Calculated properties

## antipolar o-Hf0.5Zr0.5O2 (Pbca) with 3.12% anion-site N doping compensated by V_O on 1.56% of O sites, in-plane cell vectors of the polar phase's (001) plane scaled by -2% biaxial strain, own orientation of lowest energy, one special quasi-random Hf16Zr16O61N2 cell
r2SCAN+rVV10 results
average effective coordination number of Hf: 6.7
mean bond length around Hf: 2.132 angstrom
average effective coordination number of Zr: 6.7
mean bond length around Zr: 2.147 angstrom
average effective coordination number of O: 3.4
mean bond length around O: 2.138 angstrom

## non-polar orthorhombic (Pbcn) HfO2 with Se on 3.12% of the anion sites, stress-free, Hf32O62Se2 cell
r2SCAN+rVV10 results
average effective coordination number of Hf: 5.6
mean bond length around Hf: 2.086 angstrom
average effective coordination number of O: 2.9
mean bond length around O: 2.086 angstrom
average effective coordination number of Se: 3.8
mean bond length around Se: 2.600 angstrom